compound & symmetry & system & functional & remark & result \\
\hline
SiHMe3 adsorbed on amorphous HfO2 with 6.7 F per nm² & - & coverage 0.84 per nm², intact & r²SCAN+rVV10 & one small patch, and a learned potential made the glass; the surface is metastable, as it has a lower form & energy cost of deforming the surface to its adsorbed geometry 0.08 eV; energy cost of distorting the adsorbate from its free geometry to its adsorbed geometry 0.05 eV; adsorbate-surface interaction energy E$_{int}$ at the adsorbed geometry -1.00 eV; change in nonlocal dispersion energy on adsorption -0.38 eV \\
bare Ge(100) in the p(2×2) buckled-dimer reconstruction & - & surface Ge atom (bonded to 3 Ge, and to N of the adsorbate; 0.6 Å below the adsorbate-free surface's top heavy atom; one of 2 alike) beside intact adsorbed Hf(NMe2)4, adsorbed at an areal density of 0.78/nm² & r²SCAN on r²SCAN+rVV10 geometries & - & Ge Bader charge (ground state) 0.30 e; q$_{Bader}$(Ge) with the core hole (hole charge included) 0.09 e \\
Si(100)-2×1 with the dangling bond of every dimer atom saturated by one H & - & etch step (*Si)2(*SiH)Si• + HBr(g) → (*Si)2(*SiH)SiBr + H(g) (the dangling bond taking Br from HBr), 1.18 nm² supercell & rev-vdW-DF2//r²SCAN+rVV10 & r2SCAN+rVV10 missed its lab check on barriers; semilocal DFT tends to lower or remove radicals' barriers & ΔE‡ relative to the adsorbed reactants 0.60 eV; relative TS energy (separated reactants = 0) 0.24 eV; backward barrier from the surface-bound products -0.03 eV; effective barrier (largest energy rise from an earlier to a later state along the pathway, including desorption) 0.67 eV \\
In-Ga-O in the amorphous phase (In:Ga at. ratio 2:1) & - & In atom (bonded to 6 O; 2.63 Å from the defect) at interstitial H (charge +1; as a hydroxyl; nearest metals Ga at 2.4 Å, In at 2.6 Å, Ga at 2.7 Å, In at 2.7 Å and Ga at 2.8 Å) & r2SCAN meta-GGA & not checked against measurements; a learned potential made the glass; without the cell's charged background, about 0.2 eV higher per unit of positive charge; with the core hole its sign may differ & initial-state chemical shift of the In 1s binding energy from its mean in the defect-free film 0.30 eV; initial-state contribution to the In 1s binding energy shift, referenced to the same atom with no defect present 0.04 eV \\
hafnium zirconate (HfZrO$_{4}$) & Pc & Sc$_{Hf}$-Sc$_{Hf}$ pair, ordered alloy, lowest-energy configuration for each charge state & DD-r²SCAN & the pair may not be bound; not checked against measurements & (0/2−) level relative to the valence band maximum 1.59 eV; linear pressure coefficient of ε(0/-2) − E$_{VBM}$ -4 meV/GPa; pressure coefficient of E$_{C}$ − ε(0/-2) 17 meV/GPa \\
dititanium nitride (Ti$_{2}$N) & P4$_{2}$/mnm & Fe impurity, chemical-potential range limited by precipitation of the pure elements or by vacancies forming spontaneously, without other compounds as competing phases & PBEsol on r²SCAN geometries & not checked against measurements & equilibrium activation energy for diffusion by the interstitial mechanism, relative to its most stable site (Ti-rich limit) 1.49 eV; equilibrium activation energy for diffusion by the interstitial mechanism, relative to its most stable site (N-rich limit) 3.50 eV \\
Ir interstitial in a-Ga$_{2}$O$_{3}$ & - & charge state q = +1, lowest-energy site per supercell, averaged over supercells & r2SCAN meta-GGA & a learned potential made the glass & Bader effective charge of Ir, positive for electron loss 0.56 e; total spin magnetic moment 0.0 μ_B \\
amorphous mixed oxide of indium, gallium and zinc in the atomic proportions 4:1:1 & - & O atom (bonded to 2 In and 2 Ga; 2.62 Å from the defect) at interstitial H (charge -1; as H on metal; nearest metals Zn at 1.6 Å, In at 1.9 Å, Ga at 2.8 Å, In at 2.9 Å and Ga at 3.0 Å) & LAK on r²SCAN geometries & such values missed their lab check; a learned potential made the glass; usually not the lowest form at this charge; includes a lasting rearrangement of the glass; the sign means little, as η is near 1 & ¹⁷O quadrupole coupling constant (C_Q) -3.63 MHz \\